Calculated properties

α-cristobalite SiO2(101) with 4.9 single silanols per nm², band of the bend of OH bonded to Hf and Si (one mode per cell) at the reacting site after the step Hf-O-H* + SiH3(NiPr2) → Hf-O-SiH3* + HNiPr2 (earlier: HfCl4 binds at O-H and loses Cl as HCl, then H2O replaces the grafted group's Cl with OH, releasing HCl (three times)), 1.6 nm² cell
functional: r²SCAN+rVV10
remark: such values missed their lab check in r2SCAN+rVV10; the product may have lower forms
harmonic wavenumber: 1012 cm^-1